DFT results

formula, system, method, remark, electron affinity (EA) [eV]
germanium(II) sulfide (GeS), "2D slab, +1.6% uniaxial strain in its plane, at right angles to a shortest lattice vector, other dimensions held", HSE06@PBE, -, 3.0
Zr2P2ClBr, "2D slab, +1% biaxial strain in its plane", DFT (PBEsol), doubtful, 4.0
ZnHgBr4, "sheet, +1.2% biaxial strain in its plane", HSE06@PBE, -, 4.4
CNH6F, 2D slab, HSEsol, doubtful, 2.5
ZrSe2, sheet, r2SCAN meta-GGA, -, 5.1
SnGeSe2, "sheet, +3.6% biaxial strain in its plane", DFT-LDA, -, 4.2
GaSe, sheet, DFT (PBEsol), -, 4.1
Ge2CO2, "2D slab, -3% biaxial strain in its plane", PBE+D3, -, 6.0
germanium(II) selenide (GeSe), 2D slab, HSE06@PBE, -, 3.1
SnSSe, sheet, rev-vdW-DF2, doubtful, 5.9
Sc2PCl2I, "sheet, -1.5% biaxial strain in its plane", DFT (PBEsol), -, 3.8
MoSSe, 2D slab, PBE0@PBE, doubtful, 3.6